DFT results

A defect pair of a Mg-on-In substitution and a H interstitial defect in zincblende InP (charge 0, C3v symmetry, local vibrational mode: the highest of 8, mainly a stretch of P-H) was studied in r2SCAN meta-GGA (remark: the cell may be too small; the neighbours' giving way would lower it by roughly 2%), where its anharmonic fundamental wavenumber (along this mode alone) equals 2425 cm-1, its anharmonic first-overtone wavenumber equals 4813 cm-1, its anharmonic fundamental wavenumber (with D in place of H) equals 1746 cm-1, its anharmonic H/D wavenumber ratio equals 1.389 and its anharmonic change of the wavenumber (from the harmonic one) equals -1.9 %.